* Cs<sub>2</sub>BaHg<sub>2</sub>S<sub>4</sub> (C2/m): DFT-r2SCAN electron band mass 0.31 m_e
* Sr<sub>2</sub>CaAg<sub>2</sub> (P4/mbm), neutral Ag<sub>i</sub>, supercell size: 30 atoms: HISS electronic density of states near the Fermi level (within about 0.4 eV) 0.547 states/eV per atom
* NaLi<sub>2</sub>LaP<sub>2</sub> (P-3m1), (11-20) facet, 4.3 Å slab: DFT-PBEsol E<sub>vac</sub> − E<sub>CBM</sub> 2.4 eV
* Be<sub>2</sub>Zn<sub>2</sub>STe<sub>3</sub> (P-4m2), Cu<sub>Be</sub>, sublattice concentration 1/8: DFT-PBEsol theoretical largest energy gap near the Fermi level 1.167 eV, theoretical occupied-unoccupied gap 0.000 eV